Simulation summary

With DFT-r2SCAN, we obtain for rhombohedral Al5NP2As2 in R3m a mean electron effective mass of 0.20 electron masses.
With DFT-r2SCAN, we obtain for trigonal Sn2TiSiO8 in P3m1 a mean electron effective mass of 0.76 electron masses.
Calculations on hexagonal boron nitride in P63/mmc with DFT-PBEsol yield a mean electron effective mass of 0.55 electron masses.
Calculations on 24R-carborundum (under biaxial strain of +1.5% in the (0001) plane) with GFN1-xTB (tight binding) yield a mean electron effective mass of 0.59 electron masses. When unstrained SiC (phase not stated) is measured, the electron mass is 0.6 m_e (mean value).
With AM05, we obtain for rhombohedral InScO3 in R3c (under 3 GPa) a mean electron effective mass of 0.40 electron masses.
With DFT (LDA), we obtain for LiCdF3 in Pm-3m a mean electron effective mass of 0.28 electron masses.
With DFT-PBEsol, we obtain for orthorhombic Cd2MgTe3 in Imm2 a mean electron effective mass of 0.10 electron masses.
With PBE+D3(BJ), we obtain for trigonal Ga4Se3S in P3m1 ((0001) in-plane biaxial strain of +2%, no out-of-plane cell relaxation) a mean electron effective mass of 0.12 electron masses.
Calculations on Sc3GaAlN5 in Cm (on the lattice of In3GaAlN5) with DFT (LDA) yield a mean electron effective mass of 0.39 electron masses.
With DFT-PBEsol, we obtain for AlTaO4 in C2/m (-2.4% biaxial strain in the (001) plane) a mean electron effective mass of 1.10 electron masses.
Calculations on rhombohedral CdPbTe2 in R3m with revPBE (remark: doubtful) yield a mean electron effective mass of 0.51 electron masses.
Calculations on trigonal ZrSiC2 in P3m1 with GLLB-SC (remark: doubtful) yield a mean electron effective mass of 1.05 electron masses.
Calculations on rhombohedral Al2BiLuO6 in R3 (under biaxial strain of -1.2% in the (0001) plane) with DFT-PBEsol yield a mean electron effective mass of 0.43 electron masses.
Calculations on orthorhombic Nb2Pd3Se8 in Pbam (under biaxial strain of +1% in the (001) plane) with DFT-r2SCAN (remark: doubtful) yield a mean electron effective mass of 0.57 electron masses.
With DFT-PBE, we obtain for phenacite-type trigermanium tetranitride a mean electron effective mass of 0.23 electron masses.
With GFN1-xTB (tight binding), we obtain for rhombohedral B6N5P in R32 (under 4 GPa) a mean electron effective mass of 1.07 electron masses.
Calculations on cubic ZrO2 in Fm-3m with SCAN yield a mean electron effective mass of 0.83 electron masses.
With DFT-PBE, we obtain for tetragonal Li6NBr3 in I4/m (uniaxially strained by -4.5% along [100]) a mean electron effective mass of 0.35 electron masses.
Calculations on elpasolite cesium sodium yttrium fluoride with DFT-r2SCAN yield a mean electron effective mass of 0.46 electron masses.
Calculations on tetragonal GeSi5N8 in I-4 (under biaxial strain of +1% in the (110) plane) with DFT-r2SCAN yield a mean electron effective mass of 0.77 electron masses.
With DFT-PBE, we obtain for In3Ga4AlP8 in Pm a mean electron effective mass of 0.09 electron masses.
Calculations on tetragonal HfTiPb2O6 in P4/mmm with GLLB-SC (remark: doubtful) yield a mean electron effective mass of 0.98 electron masses.
Calculations on rhombohedral Ca2OTe in R-3m with DFT-PBE (remark: doubtful) yield a mean electron effective mass of 0.32 electron masses.
With DFT-r2SCAN, we obtain for monoclinic ZnHg3S3Se in Pm (remark: doubtful: the gap is so narrow that the bands may be inverted) a mean electron effective mass of 0.04 electron masses.